Computed values

At the DFT-HSE06 level, triclinic AlBiO$_6$RhY (space group P-1, no. 2) shows a calculated minimum direct band gap of 3.38 eV and a calculated band-gap energy (incl. SOC) of 2.98 eV.
At the DFT-r2SCAN level, rhombohedral ordered In$_{0.5}$Al$_{0.5}$O (space group R-3m, no. 166) shows a mass density of 6.16 g/cm³, an energy above the convex hull of competing phases of 66 meV/atom, an atomization energy per atom of 5.31 eV atom⁻¹ and a D(E$_F$) of 0.00 per eV per atom.
At the DFT-r2SCAN level, the (13-1) monoclinic Ag$_2$CeO$_3$ surface (space group C2/m, no. 12) shows a surface energy per unit area of 0.49 J m⁻².
According to DFT-r2SCAN, the (010) monoclinic N$_5$NaTa$_2$Ti$_2$ surface (space group C2/m, no. 12) has a WF of 2.23 eV.
According to DFT-r2SCAN, ScHfTiC2 (space group P-3m1) has a V/N of 14.3 A^3/atom.
According to r2SCAN+U, a neutral Mn monovacancy in triclinic CaMn$_2$O$_{14}$P$_4$ (space group P1, no. 1) has a net moment change per monovacancy (ΔM$_{vac}$) of 3 Bohr magnetons.
At the DFT-HSE06 level, orthorhombic bismuthyl nitrate (BiO(NO$_3$)) (space group Aem2, no. 39) shows a calculated minimum direct band gap of 4.41 eV.
At the DFT-r2SCAN level, tetragonal Ga$_4$Ir$_2$RuSn (space group P-4n2, no. 118) shows a formation energy of -0.38 eV atom⁻¹.
According to DFT-r2SCAN, Ce4NiSb4 (space group I-42m) (remark: the magnetic order is undecided) has a maximum magnetic moment on an individual atom of 0.97 Bohr magnetons, a saturation magnetisation μ_0M_s of 0.17 T, an absolute value of the spin polarization at E$_F$ of 82 % and an E(lowest non-FM order) − E(FM) of -1 meV per magnetic atom.
At the DFT-r2SCAN level, tetragonal Hf$_3$Pd$_5$Ta (space group P4/nmm, no. 129) shows a net magnetization of 0.00 μ_B/atom.
According to DFT-r2SCAN, the (611) surface of cubic thorium(IV) phosphide (Th$_3$P$_4$) (space group I-43d, no. 220) (remark: may be polar) has a surface energy per unit area of 1.31 J m⁻².
At the r2SCAN+rVV10 level, monoclinic HfO$_3$Tl$_2$ (space group P2$_1$, no. 4) shows a mass density of 8.82 g/cm³, an energy above the convex hull of competing phases of 130 meV/atom and an atomization energy per atom of 5.47 eV atom⁻¹.